Simulation summary

Q: What does r2SCAN+rVV10 give for the (001) surface plane of RuO2 (Pnma, no. 62)?
A: The E_vac − E_F is 6.32 eV.
Experiment gives RuO2 (tetragonal, P42/mnm) a work function of 5.2 eV.

Task: estimate the DFT (r2SCAN) result for Al3TcZr2 (P63/mmc, no. 194).
Answer: theoretical density 5.75 g/cc, E_hull (compound itself excluded from the hull) -21 meV per atom, E_coh 5.34 eV atom⁻¹ and Fermi-level density of states 0.53 per eV per atom

Task: estimate the r2SCAN+U+rVV10 result for Mn3O8Te2 (C2/c, no. 15).
Answer: bulk modulus B 55 GPa

Q: What does r2SCAN+U give for TiGdSiO5 (P-1, no. 2)?
A: The largest local moment is 6.83 μ_B, the volume magnetization μ_0M is 0.00 T and the magnetic energy difference ΔE = E_other − E_FM (lowest-energy other order) is -11 meV per magnetic atom.